First-principles data

Task: estimate the AM05 result for Hf3ZrO8 (space group P1).
Answer: calculated bandgap 3.82 eV